DFT results

hexagonal NbHSe2 (P6_3/mmc) by vdW-DF-cx → net magnetic moment μ 0.0 μB per atom
monoclinic Na2S2O6 (C2/m) by DFT-PBE → net magnetic moment μ 0.0 μB per atom
antiperovskite Ca3BiN (Pm-3m) by r2SCAN+rVV10 → net magnetic moment μ 0.0 μB per atom
tetragonal Na5Mn5P4N (P4/n) by DFT (r2SCAN) → net magnetic moment μ 0.0 μB per atom
monoclinic Cs2BeSiS4 (C2) by DFT-PBE → net magnetic moment μ 0.0 μB per atom
triclinic Na3Mn2Si2O8 (P1) by DFT-PBE → net magnetic moment μ 0.6 μB per atom
Tl3CoCl6 (P21/c) by r2SCAN+U → net magnetic moment μ 0.2 μB per atom
rock-salt LaSb (Fm-3m) by r2SCAN+rVV10 → net magnetic moment μ 0.0 μB per atom
rhombohedral LiNi12B6 (R-3m) by DFT (r2SCAN) → net magnetic moment μ 0.0 μB per atom
NaGaV2Cl6 (P312) by r2SCAN+U → net magnetic moment μ 0.0 μB per atom
orthorhombic Cs2V2HF5 (Amm2) by r2SCAN+U → net magnetic moment μ 0.0 μB per atom
orthorhombic KBBr4 (Ama2) by DFT-PBE → net magnetic moment μ 0.0 μB per atom
Sr3Fe3O8 (Cm) by r2SCAN+U+rVV10 → net magnetic moment μ 0.3 μB per atom
NpV2PoO8 (Imm2) by DFT (r2SCAN) → net magnetic moment μ 0.4 μB per atom
trigonal MnI2 (P-3m1) by HSE06+D3 → net magnetic moment μ 0.0 μB per atom
orthorhombic Mn6FeIrGe (Pmn2_1) by DFT (r2SCAN) → net magnetic moment μ 0.0 μB per atom
K2ThP2 (P-3m1) by r2SCAN+rVV10 → net magnetic moment μ 0.0 μB per atom
hexagonal TiRuAs (P-62m) by DFT (r2SCAN) → net magnetic moment μ 0.0 μB per atom
cubic LiCrO2 (Fd-3m) by hybrid DFT (HSE06) → net magnetic moment μ 0.0 μB per atom
hexagonal EuPt5 (P6/mmm) by DFT (r2SCAN) → net magnetic moment μ 0.0 μB per atom
cubic SiF4 (I-43m) by r2SCAN+D4 → net magnetic moment μ 0.0 μB per atom
rhombohedral Mn2FeBe3 (R-3m) by DFT (r2SCAN) → net magnetic moment μ 0.0 μB per atom
tetragonal LaPt2Si2 (I4/mmm) by DFT (r2SCAN) → net magnetic moment μ 0.0 μB per atom
orthorhombic UO3 (Pmmm) by DFT (r2SCAN) → net magnetic moment μ 0.0 μB per atom